rubidium uranate (Rb$_2$UO$_4$) (space group I4/mmm, no. 139), (100) surface, slab thickness = 10.8 Å
functional: DFT-HSE06
surface energy: 0.53 J/m2

Al$_2$Cu$_4$TiSc (space group P4/mmm, no. 123), Hg on the Al site (HgAl) (14-fold site), 1 of 8 replaced
functional: DFT (LDA)
remark: doubtful: it includes the strain energy of another functional's geometry
substitution energy: 0.59 eV